Simulation summary

r2SCAN+rVV10 gives the reaction N-H* + HfCl4 → N-HfCl3* + HCl at a full inhibitor layer of 1,2,4-triazole (bound by triazole + NH2* → C2H2N3* + NH3; 3.4 per nm²) on amorphous Si3N4 with 4.3 NH2 and 4.3 NH per nm² (1.16 nm² cell) (remark: one patch of a glass that a learned potential made; the slab has a lower form) a Hf–N distance of the forming or breaking bond in the activated complex of 2.11 Å, a N–H distance of the forming or breaking bond in the activated complex of 1.74 Å, a Hf–Cl distance of the forming or breaking bond in the activated complex of 3.26 Å and a H–Cl distance of the forming or breaking bond in the activated complex of 1.35 Å.
r2SCAN+rVV10 gives the reaction [C4H4N]* + HfCp(NMe2)3 → NMe2* + [C4H4N]Hf(C5H5)(NMe2)2 (HfCp(NMe2)3 = (cyclopentadienyl)tris(dimethylamido)hafnium) at a full inhibitor layer of pyrrole (bound by pyrrole + OH* → C4H4N* + H2O; 3.3 per nm²) on OH-terminated amorphous HfO<sub>2</sub> (6.7 OH nm⁻²) (1.19 nm² of surface per supercell) (remark: an unconfirmed saddle; one patch of a glass that a learned potential made) a shortest reacting Hf–N distance at the TS (of 4) of 2.17 Å and a d(Hf–N)_TS, longest of 4 reacting pairs of 4.50 Å.